cubic Ti2MnCo [No. 225] by PBEsol -> lattice constant a 5.857 Å
orthorhombic TiTaGe2Si2(110) surface [No. 22], film thickness 8.4 Å by r²SCAN -> work function 4.22 eV
rhombohedral CdSiN2(11-20) surface [No. 160], film thickness 9.4 Å by PBEsol -> surface energy 0.43 J/m²
rutile SnO2 [P42/mnm], neutral O vacancy, 24-atom cell, Sn-rich by PBEsol -> formation energy 1.48 eV